According to vdW-DF-cx, LaNbSi (P4/nmm) has a density of 6.46 g/cm³, an energy above competing phases of 43 meV/atom and a states at Fermi level of 0.67 per eV per atom.
At the r2SCAN+rVV10 level, Ag2Cs2F5 (P4/mmm) shows a formation energy of -2.1 eV/atom.
According to r2SCAN, Ge3Zr5 (P63/mcm) has a net magnetic moment of 0.0 μB/atom.
At the r2SCAN level, the (110) surface of Tl2Se5 (C2/m) shows a surface energy of 0.1 J/m2.